Computed values

According to r2SCAN+rVV10 shifted to the HSE06 gap, K2YbMgAs2 (space group No. 115) has a refractive index at 589 nm (E ⊥ c) of 2.78 and an index of refraction for c-polarized light (589 nm) of 2.65.
According to r2SCAN+rVV10 shifted to the HSE06 gap, GaPSe2S2 (space group No. 16) has a n (E ∥ a, λ = 589 nm) of 2.43, a n (E ∥ b, λ = 589 nm) of 2.46 and an index of refraction for c-polarized light (589 nm) of 2.29.
At the r2SCAN+rVV10 shifted to the HSE06 gap level, C16H8F4I2N2O2 (space group No. 2) shows an index of refraction at 39° to the a-axis for a wavelength of 589 nm of 1.57, a n (λ = 589 nm, E at 13° to c) of 1.93 and an index of refraction at 52° to the a-axis for a wavelength of 589 nm of 2.82.
According to r2SCAN+U+rVV10 shifted to the HSE06 gap, CuFe2Cl6 (space group No. 9) has an index of refraction at 31° to the a-axis for a wavelength of 589 nm of 1.26, a n (E ∥ b, λ = 589 nm) of 1.49 and a n (λ = 589 nm, E at 11° to c) of 1.94.
At the r2SCAN shifted to the HSE06 gap level, AgMg2GaS4 (space group No. 121) shows a refractive index at 589 nm (E ⊥ c) of 2.28 and an index of refraction for c-polarized light (589 nm) of 2.23.
According to r2SCAN+U+rVV10 shifted to the HSE06 gap, TlVHCl6 (space group No. 1) has an index of refraction at 31° to the a-axis for a wavelength of 589 nm of 2.01, a n (λ = 589 nm, E at 39° to c) of 2.05 and a principal refractive index at 589 nm (28° from b) of 2.09.
At the r2SCAN shifted to the HSE06 gap level, Li2SnSiS4 (space group Cm) shows an index of refraction at 56° to the a-axis for a wavelength of 589 nm of 2.52, a n (λ = 589 nm, E at 16° to c) of 2.62 and a n (E ∥ b, λ = 589 nm) of 2.87.
At the r2SCAN+U shifted to the HSE06 gap level, CuFeCr2O7 (space group P1) shows a principal refractive index at 589 nm (42° from b) of 3.04, a n (λ = 589 nm, E at 39° to c) of 3.52 and a principal refractive index at 589 nm (48° from b) of 3.83.
At the r2SCAN+rVV10 shifted to the HSE06 gap level, C22H13F (space group No. 4) shows a n (λ = 589 nm, E at 25° to c) of 1.97, a n (E ∥ b, λ = 589 nm) of 2.07 and an index of refraction at 40° to the a-axis for a wavelength of 589 nm of 2.46.
At the r2SCAN shifted to the HSE06 gap level, aluminum rubidium sulfate (RbAl(SO4)2) (space group No. 164) shows a refractive index at 589 nm (E ⊥ c) of 1.53 and an index of refraction for c-polarized light (589 nm) of 1.54.
According to r2SCAN shifted to the HSE06 gap, FrK2Sc(PO4)2 (space group No. 164) has a refractive index at 589 nm (E ⊥ c) of 1.69 and an index of refraction for c-polarized light (589 nm) of 1.68.
At the r2SCAN+U+rVV10 shifted to the HSE06 gap level, TlMnGe2Br8 (space group No. 2) shows an index of refraction at 42° to the a-axis for a wavelength of 589 nm of 1.98, a n (λ = 589 nm, E at 38° to c) of 2.22 and a principal refractive index at 589 nm (47° from b) of 2.39.
At the r2SCAN+U shifted to the HSE06 gap level, NiVSbO6 (space group P-31c) shows a refractive index at 589 nm (E ⊥ c) of 2.76 and an index of refraction for c-polarized light (589 nm) of 2.64.
At the r2SCAN+rVV10 shifted to the HSE06 gap level, SrCuScTe2Se (space group Cmcm) shows a n (E ∥ a, λ = 589 nm) of 3.47, a n (E ∥ b, λ = 589 nm) of 3.37 and an index of refraction for c-polarized light (589 nm) of 3.47.
At the r2SCAN+rVV10 shifted to the HSE06 gap level, C2H7NO2S (space group No. 14) shows an index of refraction for c-polarized light (589 nm) of 1.57, a n (E ∥ b, λ = 589 nm) of 1.59 and a refractive index at 589 nm normal to the bc plane of 1.60.
According to r2SCAN+rVV10 shifted to the HSE06 gap, C2HK5N4 (space group No. 130) has a refractive index at 589 nm (E ⊥ c) of 1.62 and an index of refraction for c-polarized light (589 nm) of 1.86.
According to r2SCAN shifted to the HSE06 gap, NdBN2 (space group No. 167) has a refractive index at 589 nm (E ⊥ c) of 2.51 and an index of refraction for c-polarized light (589 nm) of 2.42.
At the r2SCAN+rVV10 shifted to the HSE06 gap level, K3NaTl2Br6 (space group No. 12) shows a principal refractive index at 589 nm (axis nearly normal to the ab plane) of 1.86, a n (E ∥ b, λ = 589 nm) of 1.87 and an index of refraction at 5° to the a-axis for a wavelength of 589 nm of 1.87.
According to r2SCAN shifted to the HSE06 gap, Cs2ZrF6 (space group P-3m1) has a refractive index at 589 nm (E ⊥ c) of 1.52 and an index of refraction for c-polarized light (589 nm) of 1.51.
At the r2SCAN+rVV10 shifted to the HSE06 gap level, K3Tb2BiTe6 (space group C2/m) shows a n(589 nm, E ⊥ ab) of 2.80, a n (E ∥ b, λ = 589 nm) of 3.19 and a n (E ∥ a, λ = 589 nm) of 3.19.
According to r2SCAN+rVV10 shifted to the HSE06 gap, molybdic anhydride-II (space group No. 11) has a n (λ = 589 nm, E at 51° to c) of 2.30, a n (E ∥ b, λ = 589 nm) of 2.36 and an index of refraction at 37° to the a-axis for a wavelength of 589 nm of 2.57. When MoO3 (Pnma) is measured, the refractive index is 2.3.
At the r2SCAN+rVV10 shifted to the HSE06 gap level, PbCuCmSe3 (space group No. 63) shows a n (E ∥ a, λ = 589 nm) of 3.86, a n (E ∥ b, λ = 589 nm) of 3.57 and an index of refraction for c-polarized light (589 nm) of 3.52.
According to r2SCAN+rVV10 shifted to the HSE06 gap, C6H9IS3 (space group No. 2) has a principal refractive index at 589 nm (27° from b) of 1.72, an index of refraction at 46° to the a-axis for a wavelength of 589 nm of 2.03 and a n (λ = 589 nm, E at 44° to c) of 2.07.
At the r2SCAN+U+rVV10 shifted to the HSE06 gap level, LiTlMnCl6 (space group No. 149) shows a refractive index at 589 nm (E ⊥ c) of 2.35 and an index of refraction for c-polarized light (589 nm) of 2.41.
According to r2SCAN+rVV10 shifted to the HSE06 gap, ordered W0.75Mo0.25Se2 (space group No. 187) has a refractive index at 589 nm (E ⊥ c) of 4.75 and an index of refraction for c-polarized light (589 nm) of 3.29.
At the r2SCAN+U shifted to the HSE06 gap level, FrCoFeF6 (space group No. 74) shows a n (E ∥ a, λ = 589 nm) of 1.60, a n (E ∥ b, λ = 589 nm) of 1.57 and an index of refraction for c-polarized light (589 nm) of 1.61.
According to r2SCAN shifted to the HSE06 gap, LaGd3S6 (space group No. 11) has an index of refraction at 8° to the a-axis for a wavelength of 589 nm of 2.67, a n (E ∥ b, λ = 589 nm) of 2.70 and a principal refractive index at 589 nm (axis nearly normal to the ab plane) of 2.70.
According to r2SCAN shifted to the HSE06 gap, titanium diphosphate (TiP2O7) (space group No. 14) has an index of refraction at 11° to the a-axis for a wavelength of 589 nm of 1.77, a n (E ∥ b, λ = 589 nm) of 1.82 and a n (λ = 589 nm, E at 30° to c) of 1.84.
According to r2SCAN+rVV10 shifted to the HSE06 gap, Fr2GeS3 (space group No. 12) has a n (E ∥ b, λ = 589 nm) of 1.96, an index of refraction at 18° to the a-axis for a wavelength of 589 nm of 2.07 and a n (λ = 589 nm, E at 53° to c) of 2.10.
At the r2SCAN shifted to the HSE06 gap level, KNaCeF6 (space group No. 147) shows a refractive index at 589 nm (E ⊥ c) of 1.60 and an index of refraction for c-polarized light (589 nm) of 1.64.
According to r2SCAN shifted to the HSE06 gap, CaLaAl3O7 (space group No. 35) has a n (E ∥ a, λ = 589 nm) of 1.74, a n (E ∥ b, λ = 589 nm) of 1.77 and an index of refraction for c-polarized light (589 nm) of 1.75.
At the r2SCAN+rVV10 shifted to the HSE06 gap level, C12H21NO3S (space group No. 4) shows a n (E ∥ b, λ = 589 nm) of 1.61, a n (λ = 589 nm, E at 21° to c) of 1.62 and an index of refraction at 18° to the a-axis for a wavelength of 589 nm of 1.65.